HSE06 predicts that the PbBiVO5(110) surface (space group C2/m, No. 12) (top layer Bi, then O, from the bulk band edges) has an electron affinity of 2.2 eV. r²SCAN predicts that the Ag2SbBS4(010) surface (space group Pmn21, No. 31) (top layer 2 Ag, then 2 S, from the bulk band edges) has an electron affinity of 4.2 eV. r²SCAN predicts that the Cu2ZnSnSeS3(11-1) surface (space group P1, No. 1) (top layer SnS2, then Cu, from the bulk band edges) has an electron affinity of 4.9 eV. HSE06 gives the dittmarite-type KMgPO4·H2O(110) surface (top layer H, then O and O, from the bulk band edges) an electron affinity of 0.1 eV. HSE06 predicts that the cryolite-type sodium hexafluorogallate(10-1) surface (top layer F, then F, F and Na, from the bulk band edges) has an electron affinity of 1.8 eV. r2SCAN+rVV10 gives the AgAlTeSe(11-1) surface (space group Cc, No. 9) (top layer Ag, then Se, from the bulk band edges) an electron affinity of 3.9 eV. r2SCAN+U gives the orthorhombic yttrium orthoferrite(001) surface (space group Pnma, No. 62) (top layer 2 O, then O, from the bulk band edges) an electron affinity of 3.2 eV. HSE06 predicts that the KGdPdO3(100) surface (space group C2/m, No. 12) (top layer O, then GdO, from the bulk band edges) has an electron affinity of 1.9 eV.